Calculated properties

We ran r²SCAN+rVV10 on an individual C atom on a suspended, defect-free single-layer h-BN membrane (remark: not checked against measurements) and found that its further energy gain over its best ordinary site (at a site where it displaces an atom of the sheet, at coarser settings) is 0.42 eV.